DFT results

[HSE06 + transition-state theory with a kT/h prefactor] a Si dangling bond (backed by three C) near the interface of SiO2 on 4H-SiC(11-20), 0.8 Å into the 4H-SiC from interface 2, total charge +1, reaction: Si-H + H in a bond of the channel → bare Si + H2 (remark: one path at one site in one model; an end point may not be fully relaxed; a higher saddle may be missing; more than one step, with one saddle converged; this method missed its lab check): decadic logarithm of the ZPVE-corrected rate constant of the reverse reaction in s⁻¹ at 125 °C = -1.6, decadic logarithm of the ZPVE-corrected rate constant of the reverse reaction in s⁻¹ at 400 °C = 4.5
[HSE06 + transition-state theory with a kT/h prefactor] a Si dangling bond (backed by three Si) near the interface of SiO2 on Si0.75Ge0.25(001) strained to Si, 0.8 Å into the Si0.75Ge0.25 from interface 2, total charge +1, reaction: Si-H + H in a bond of the channel → bare Si + H2 (remark: one path at one site in one model; the H2 is bound to the site; this method missed its lab check): decadic logarithm of the ZPVE-corrected rate constant of the reverse reaction in s⁻¹ at 125 °C = 8.2, decadic logarithm of the ZPVE-corrected rate constant of the reverse reaction in s⁻¹ at 400 °C = 10.4